Simulation summary

PrCdAsO (P4/nmm, No. 129) was studied in r2SCAN meta-GGA, where its 5d orbital population per Pr atom (occupied states) equals 1.4, its occupied Pr 5d band center relative to the valence band maximum equals -3.95 eV, its 4d orbital population per Cd atom (occupied states) equals 10, its occupied Cd 4d band center relative to the valence band maximum equals -9.09 eV, its 4s orbital population per As atom (occupied states) equals 1.8 and its occupied As 4s band center relative to the valence band maximum equals -10.54 eV.
SrNpZrO6 (P-31c) was studied in r²SCAN+U, where its 6d orbital population per Np atom (occupied states) equals 1.6, its occupied Np 6d band center relative to the valence band maximum equals -3.28 eV, its 5f orbital population per Np atom (occupied states) equals 3.5, its occupied Np 5f band center relative to the valence band maximum equals -1.42 eV, its 4d orbital population per Zr atom (occupied states) equals 1.7 and its occupied Zr 4d band center relative to the valence band maximum equals -2.91 eV.
Within r2SCAN meta-GGA, Ce2Co7B3 (P6/mmm, No. 191) is found to have a 2p orbital population per B atom (occupied states) of 2.6 and a mean energy of the filled boron 2p states measured from the Fermi level of -4.07 eV.
Fe4Ru8GaSi3 (R-3m, No. 166) was studied in r2SCAN meta-GGA, where its 4p orbital population per Ga atom (occupied states) equals 2.4, its mean energy of the filled gallium 4p states measured from the Fermi level equals -3.87 eV, its 3p orbital population per Si atom (occupied states) equals 2.8 and its mean energy of the filled silicon 3p states measured from the Fermi level equals -4.65 eV.